DFT results

Within PBEsol on HSE06 geometries, a Ga substitutional on Al complexed with a N interstitial in aluminum nitride (AlN) (charge +2, spin 1/2, about C1 symmetry, nucleus: Al with 5 N at 1.85 to 2.27 Å, 1.94 Å from the atom with the most spin) (remark: the isotropic part lacks core polarization) is found to have a ²⁷Al Fermi contact coupling A_iso of 9.13 MHz and a ²⁷Al anisotropic hyperfine constant b (A∥ = a + 2b) of 3.55 MHz.